Calculated properties

At the r2SCAN level, Ca2ZnSn (Fm-3m) shows a total magnetic moment per atom of 0.0 Bohr magnetons per atom.
According to r2SCAN, In2Mo4N3 (P-6m2) has a volumetric mass density of 9.17 g cm⁻³, a ΔE vs. competing phases of 172 meV atom⁻¹, an E_coh of 4.84 eV/atom and an electronic DOS g(EF) of 0.44 per eV per atom.
According to r2SCAN, a (100) slab of Sc6Ni5 (Immm) (spin polarisation off) has a surface formation energy of 1.4 J m-2.
According to r2SCAN+rVV10, a (11-20) slab of WB2S4 (P3m1) has a surface formation energy of 1.7 J m-2.
At the r2SCAN level, Na8Ta9N18 (C2/m) shows a bulk modulus B0 of 131 GPa.
At the r2SCAN level, a (001) slab of Ba3Nb4O13 (P4/mmm) shows an E_vac − E_VBM of 9.5 eV.
According to r2SCAN+rVV10, Zn2NCl (Pna21) has a total magnetic moment per atom of 0.0 Bohr magnetons per atom.
At the r2SCAN level, Nd4Si4O5N6 (P213) shows a modulus of rigidity (G) of 60 GPa and an E of 156 GPa.
According to r2SCAN+rVV10, Ra2Pt (P-3m1) has a total magnetic moment per atom of 0.0 Bohr magnetons per atom.
At the r2SCAN level, LaUS2 (R-3m) shows a theoretical bandgap of 0.0 eV.
At the r2SCAN level, RbBiO3 (Pnma) shows a bulk modulus B0 of 39 GPa.
According to r2SCAN, a (010) slab of LaPaO4 (Pbcm) (remark: a learned potential puts a cut that couldn't be used 0.27 J/m² lower; the crystal distorts in a learned potential) has a CBM depth below vacuum (semi-local functional) of 1.98 eV and an ionization potential (semilocal DFT) of 5.27 eV.